Simulation summary

Q: What does WC give for Al2CrRu3 (space group Cmmm)?
A: The near-Fermi-level density of states (DOS, window half-width ≈ 0.4 eV) is 0.639 states/eV per atom, the DOS spin polarization near E_F is 40.64 % and the highest spin moment of any atom is 1.166 Bohr magnetons.

Q: What does r2SCAN meta-GGA give for a substitutional W impurity at the Mo site in C15 Mo2Zr (6.25% W substitution)?
A: The near-Fermi-level density of states (DOS, window half-width ≈ 0.4 eV) is 0.565 states/eV per atom.

Task: estimate the DFT-LDA result for Al4MnNi2 (space group R-3m).
Answer: near-Fermi-level density of states (DOS, window half-width ≈ 0.4 eV) 0.602 states/eV per atom, DOS spin polarization near E_F -49.85 % and highest spin moment of any atom 1.555 Bohr magnetons

Q: What does HSE06 hybrid DFT give for Au2CaGa4Y (space group Amm2)?
A: The near-Fermi-level density of states (DOS, window half-width ≈ 0.4 eV) is 0.215 states/eV per atom.

Q: What does r2SCAN meta-GGA give for Sc3RuAl3Sn2 (space group P-62m)?
A: The near-Fermi-level density of states (DOS, window half-width ≈ 0.4 eV) is 0.286 states/eV per atom.

Task: estimate the r2SCAN meta-GGA result for a substitutional Sb impurity at the Se site (site 4 of 7) in Mo3Se7TeV (space group P3m1) (sublattice concentration 1/21).
Answer: near-Fermi-level density of states (DOS, window half-width ≈ 0.4 eV) 0.216 states/eV per atom, DOS spin polarization near E_F -12.59 %, total magnetic moment per cell 3.542 Bohr magnetons and highest spin moment of any atom 1.213 Bohr magnetons

Q: What does r2SCAN+rVV10+SOC give for Sb substituting for Bi in CaScBi2 (space group R-3m) (1 in 14)?
A: The near-Fermi-level density of states (DOS, window half-width ≈ 0.4 eV) is 0.492 states/eV per atom.

Task: estimate the HSE06 hybrid DFT result for a substitutional Si impurity at the As site in AsC2SbTa4 (space group P-6m2) (sublattice concentration 1/4).
Answer: near-Fermi-level density of states (DOS, window half-width ≈ 0.4 eV) 0.301 states/eV per atom

Q: What does r2SCAN-L give for a neutral Pd vacancy in Ti3VPdSi3 (space group Pm) (32-atom cell)?
A: The near-Fermi-level density of states (DOS, window half-width ≈ 0.4 eV) is 0.794 states/eV per atom.

Q: What does DFT (PBEsol) give for HfNTi4 (space group P-1)?
A: The near-Fermi-level density of states (DOS, window half-width ≈ 0.4 eV) is 0.939 states/eV per atom.

Q: What does MS-PBEl give for a substitutional Pb impurity at the In site (6-fold site) in In3Pd2 (space group P-3m1) (3.7% Pb substitution)?
A: The near-Fermi-level density of states (DOS, window half-width ≈ 0.4 eV) is 0.273 states/eV per atom.

Q: What does r2SCAN meta-GGA give for a substitutional Ag impurity at the Cu site in rhombohedral perovskite CuLaO3 (sublattice concentration 1/8)?
A: The near-Fermi-level density of states (DOS, window half-width ≈ 0.4 eV) is 0.243 states/eV per atom.

Task: estimate the r2SCAN+rVV10 result for Al4Co2CuNi (space group Amm2).
Answer: near-Fermi-level density of states (DOS, window half-width ≈ 0.4 eV) 0.462 states/eV per atom

Q: What does HISS give for Ni substituting for Au in Mg4La2PdAu (space group Amm2) (1 in 4)?
A: The near-Fermi-level density of states (DOS, window half-width ≈ 0.4 eV) is 0.460 states/eV per atom.

Task: estimate the r2SCAN meta-GGA result for a neutral B vacancy in ZnB2CrO6 (space group R-3) (40-atom cell).
Answer: near-Fermi-level density of states (DOS, window half-width ≈ 0.4 eV) 0.069 states/eV per atom, DOS spin polarization near E_F 97.68 %, total magnetic moment per cell 5 Bohr magnetons and highest spin moment of any atom 1.878 Bohr magnetons

Task: estimate the DFT-LDA result for TaIrCo (space group P63/mmc).
Answer: near-Fermi-level density of states (DOS, window half-width ≈ 0.4 eV) 0.653 states/eV per atom